When TcCo<sub>2</sub>Zn in I4/mmm is calculated with PBEsol, the modulus of rigidity is 87 GPa and the E is 233 GPa.
When RbRaAs in F-43m is calculated with r2SCAN, the atomic volume is 44.2 Å^3/atom.
We ran r2SCAN on NaCrN<sub>2</sub> in I-42d (without spin polarization) and found that its formation energy is -0.46 eV/atom.
When Mn7As3 in C2/m is calculated with r2SCAN+rVV10, the mass per unit volume is 6.88 g/cc, the signed distance to the hull of all other phases (positive above) is 126 meV per atom, the crystal binding energy relative to isolated atoms is 3.56 eV/atom and the total DOS at the Fermi energy is 0.55 per eV per atom.
When Ni3In2Bi5 in P-1 is calculated with r2SCAN+rVV10, the formation energy is -0.06 eV/atom.
When Be<sub>6</sub>P<sub>3</sub>N in P-1 is calculated with r2SCAN, the modulus of rigidity is 75 GPa and the E is 183 GPa.
When ZnGa<sub>2</sub>SiO<sub>6</sub> in P2/m is calculated with PET-MAD, harmonic, on a structure that the potential relaxed and DFT didn't, the frequency of the softest zone-centre optic mode with a machine-learning interatomic potential (negative when imaginary) is 56 cm-1, the ω<sub>max</sub>(Γ) (MLIP, no LO-TO splitting) is 1081 cm-1, the lowest phonon frequency at cell-doubling wavevectors from a machine-learning potential (negative if imaginary) is 28 cm-1, the most negative phonon frequency (MLIP, 0 if no imaginary modes) is 0 cm-1, the maximum phonon frequency (machine-learning potential) is 1103 cm-1 and the average phonon frequency from a machine-learning interatomic potential is 424 cm-1.
When LiFeRh4Al6 in P4/mmm is calculated with PBEsol, the modulus of rigidity is 104 GPa and the E is 261 GPa.
When NiAuB in P-3m1 is calculated with r2SCAN, the calculated energy gap is 0.00 eV.
When Zn<sub>2</sub>Be<sub>3</sub>O<sub>3</sub>Te<sub>2</sub> in P321 is calculated with r2SCAN, the mass per unit volume is 3.93 g/cc, the signed distance to the hull of all other phases (positive above) is 169 meV per atom and the crystal binding energy relative to isolated atoms is 4.59 eV/atom.
We ran r2SCAN+rVV10 on Hf<sub>3</sub>MoAs<sub>6</sub> in Pmc2<sub>1</sub> and found that its atomic volume is 18.3 Å^3/atom.
We ran r2SCAN on Cu4ZrO4 in P-1 and found that its atomic volume is 11.0 Å^3/atom.
We ran r2SCAN on PbYF<sub>7</sub> in P2<sub>1</sub> and found that its formation energy is -3.15 eV/atom.
When a (201)-oriented Co<sub>3</sub>Ni<sub>4</sub>Pt surface in P4/mmm is calculated with r2SCAN, the specific surface energy is 2.03 J m-2.
We ran r2SCAN+rVV10 on ordered AlSb<sub>0.8</sub>P<sub>0.2</sub> in C2 and found that its mass per unit volume is 3.99 g/cc, its signed distance to the hull of all other phases (positive above) is 27 meV per atom and its crystal binding energy relative to isolated atoms is 3.65 eV/atom.
We ran r2SCAN on Ba<sub>2</sub>MoN<sub>2</sub> in Pnma and found that its mass per unit volume is 5.92 g/cc, its crystal binding energy relative to isolated atoms is 4.57 eV/atom and its total DOS at the Fermi energy is 0.452 per eV per atom.
When MnFeF6 in P2/c is calculated with r2SCAN+U, the largest local moment is 4.03 Bohr magnetons, the μ_0M_s is 0.00 T and the energy of the lowest non-ferromagnetic order relative to the ferromagnetic state is -64 meV per magnetic atom.
We ran r2SCAN on NdMnAsO in P4/nmm (remark: 4f moments left out) and found that its net spin moment is 0.00 μ_B/atom.
We ran PBEsol+DMFT at 600 K with a fixed double counting on La<sub>2</sub>CoN<sub>2</sub> in I4/mmm (double counting: fixed, bands: pbesol, kelvin: 600) and found that its share of the density of states projected onto magnetic ions at the poorer gap edge in dynamical mean-field theory (0 if there is no gap or a wide band sets it) is 0.00 %.
When InSi<sub>2</sub>Sb in I4/mmm is calculated with r2SCAN+rVV10, the formation energy is 0.24 eV/atom.
When a (116)-oriented GaGe<sub>2</sub>As surface in I-42d is calculated with r2SCAN+rVV10, the specific surface energy is 0.93 J m-2.
We ran r2SCAN on Ba<sub>3</sub>MgTe<sub>4</sub> in P2<sub>1</sub>/m and found that its formation energy is -1.83 eV/atom.
We ran r2SCAN on Ba<sub>2</sub>RhO<sub>5</sub> in Pnma and found that its twist rate of the spin spiral is 269 ° per nm, its spin-spiral period is 13 Å and its angular deviation δθ from collinearity for the nearest twisted spin pair in the magnetic spiral is 77 deg.
When SrBr<sub>2</sub> in Pnma is calculated with r2SCAN, the bulk modulus is 21 GPa.
We ran r2SCAN on CsPt<sub>2</sub>Al in I-42d and found that its net spin moment is 0.00 μ_B/atom.
When Ga<sub>2</sub>RuO<sub>6</sub> in P4<sub>2</sub>/mnm is calculated with r2SCAN+rVV10, the atomic volume is 10.1 Å^3/atom.
When TiVN<sub>2</sub> in R-3m is calculated with r2SCAN, the largest local moment is 1.40 Bohr magnetons, the μ_0M_s is 0.00 T, the unsigned degree of spin polarisation at E<sub>F</sub> is 0.00 % and the energy of the lowest non-ferromagnetic order relative to the ferromagnetic state is -197 meV per magnetic atom.
We ran r2SCAN on Sr<sub>2</sub>Ge<sub>2</sub>Si in C2/c and found that its atomic volume is 27.7 Å^3/atom.
When Sr2Nb2O5 in Ibam is calculated with r2SCAN, the calculated energy gap is 0.00 eV.
We ran r2SCAN on YAg<sub>3</sub>PdO<sub>4</sub> in R3 and found that its formation energy is -1.25 eV/atom.
We ran r2SCAN on Ti<sub>6</sub>GaC in R-3 (remark: the magnetic order is undecided) and found that its net spin moment is 0.13 μ_B/atom.
We ran r2SCAN+rVV10 on ScTi<sub>4</sub>P<sub>5</sub> in P-3m1 and found that its mass per unit volume is 4.07 g/cc, its signed distance to the hull of all other phases (positive above) is 22 meV per atom, its crystal binding energy relative to isolated atoms is 5.55 eV/atom and its total DOS at the Fermi energy is 0.41 per eV per atom.